First-principles data

| compound | system | functional | remark | ¹⁷O QCC (C_Q) [MHz] | EFG asymmetry parameter η |
|---|---|---|---|---|---|
| a-InGaZnO$_4$ obtained at a quenching rate of 270 K ps⁻¹ | O atom (bonded to 2 Ga and 2 Zn at 1.87 to 2.16 Å), pristine structure from quench run 5 | r²SCAN | such values missed their lab check; a learned potential made the glass | -2.52 | 0.44 |